Simulation summary

r²SCAN predicts that NbPtGe in Pnma has an average DOS within approximately ±0.4 eV of the Fermi level of 0.551 states/eV per atom, a modulus of rigidity (Hill average) of 58.83 GPa, a Young's modulus E in the Hill approximation of 161.0 GPa, a Poisson's ratio from the Hill-averaged bulk and shear moduli of 0.368, a polycrystalline longitudinal sound velocity of 4.763 km/s and an isotropic aggregate VS of 2.174 km/s.
HSE gives HfPdAu₆ in C2 an average DOS within approximately ±0.4 eV of the Fermi level of 0.310 states/eV per atom.
TPSS gives CrPd₉Ag₂ in P4/mmm (spins ferromagnetic) an average DOS within approximately ±0.4 eV of the Fermi level of 1.126 states/eV per atom, a spin polarisation near the Fermi level of 21.57 % and a largest atomic spin magnetic moment of 2.945 μB.
rev-vdW-DF2 predicts that TiS2 in Pa-3 has an average DOS within approximately ±0.4 eV of the Fermi level of 0.694 states/eV per atom, a modulus of rigidity (Hill average) of 38.62 GPa, a Young's modulus E in the Hill approximation of 103.5 GPa, an energy relative to the 1T phase of 291.3 meV per atom, a Poisson's ratio from the Hill-averaged bulk and shear moduli of 0.340 and a polycrystalline longitudinal sound velocity of 6.763 km/s.
HSE12s predicts that Sc₄Hf₂TlIn in P4/mmm has an average DOS within approximately ±0.4 eV of the Fermi level of 0.815 states/eV per atom.
LDA gives GeSc₂S₄ in Fmmm an average DOS within approximately ±0.4 eV of the Fermi level of 0.244 states/eV per atom.
optPBE-vdW predicts that W₂CoIr in Pmma (-0.75% biaxial strain in the (010) plane) has an average DOS within approximately ±0.4 eV of the Fermi level of 0.788 states/eV per atom.
r²SCAN predicts that ScCo₂Si₂ in I4/mmm has an average DOS within approximately ±0.4 eV of the Fermi level of 0.458 states/eV per atom.
HISS predicts that Ca4ZnCu5Sn2 in Amm2 has an average DOS within approximately ±0.4 eV of the Fermi level of 0.334 states/eV per atom.
LDA predicts that Al₇P₂N₃Sb₂ in Cm has an average DOS within approximately ±0.4 eV of the Fermi level of 0.131 states/eV per atom.
GGA-PBEsol predicts that NpSi₃ in P4/mmm (+2.4% biaxial strain in the (001) plane, other dimensions held) has an average DOS within approximately ±0.4 eV of the Fermi level of 1.171 states/eV per atom, a largest atomic spin magnetic moment of 2.633 μB, an elastic strain energy of 16.27 meV per atom and a mean in-plane stress σ∥ (positive = tensile) of 6.549 GPa.
mBEEF gives Sn₃Hf₃C₄Ge₂ in P3m1 (at 1 GPa) an average DOS within approximately ±0.4 eV of the Fermi level of 0.323 states/eV per atom.
LDA gives MgCoNi₃O₈ in R-3m (+3% biaxial strain in the (11-20) plane) an average DOS within approximately ±0.4 eV of the Fermi level of 0.689 states/eV per atom.
HSE gives Cr2B in Fddd (+4.5% uniaxial strain along [100]) an average DOS within approximately ±0.4 eV of the Fermi level of 0.476 states/eV per atom, an elastic strain energy of 26.39 meV per atom and a uniaxial normal stress (compression negative) of 20.25 GPa.
r²SCAN predicts that FeRuAg2O8 in I-4 has an average DOS within approximately ±0.4 eV of the Fermi level of 0.237 states/eV per atom, a spin polarisation near the Fermi level of 23.73 % and a largest atomic spin magnetic moment of 1.270 μB.
GGA-PBEsol gives Co₃Ni₃Cu₂ in Pmn2₁ (+2.25% shear strain between [010] and [100]) an average DOS within approximately ±0.4 eV of the Fermi level of 1.148 states/eV per atom, a spin polarisation near the Fermi level of -65.29 %, a largest atomic spin magnetic moment of 1.646 μB, an elastic strain energy of 1.285 meV per atom and a σ_shear of 1.722 GPa.
GGA-PBEsol gives CuAu-I-type PtMn (+2% biaxial strain in the (100) plane) (remark: doubtful: the run may have ended in a false, metastable or unconverged electronic or spin state) an average DOS within approximately ±0.4 eV of the Fermi level of 0.613 states/eV per atom.
r²SCAN predicts that YPtSiGe in Cm has an average DOS within approximately ±0.4 eV of the Fermi level of 0.291 states/eV per atom and an energy relative to the ordered C2/m structure of 5.333 meV per atom.
GGA-PBEsol gives CrIrZn₄ in C2/m (remark: not the ground state) an average DOS within approximately ±0.4 eV of the Fermi level of 0.444 states/eV per atom, a modulus of rigidity (Hill average) of 79.62 GPa, a Young's modulus E in the Hill approximation of 203.6 GPa, a frequency of the highest optical mode at Γ in the computed cell of 261.7 cm-1, a largest atomic spin magnetic moment of 3.053 μB and a Poisson's ratio from the Hill-averaged bulk and shear moduli of 0.278.
WC predicts that Ga₂GeTe in Pmn2₁ has an average DOS within approximately ±0.4 eV of the Fermi level of 0.050 states/eV per atom.
HSE predicts that Ca₄Cu₈SnGeAs₆ in I-42m has an average DOS within approximately ±0.4 eV of the Fermi level of 0.217 states/eV per atom.
optB86b-vdW gives Zr₂TiCo₃Cu₆ in Fmmm an average DOS within approximately ±0.4 eV of the Fermi level of 0.400 states/eV per atom.
LDA predicts that Sb2AsTe in P2/m (P2/m order with 67% unlike pairs) has an average DOS within approximately ±0.4 eV of the Fermi level of 0.550 states/eV per atom.
r²SCAN predicts that Sc₆AlGaO in I-4m2 has an average DOS within approximately ±0.4 eV of the Fermi level of 0.972 states/eV per atom.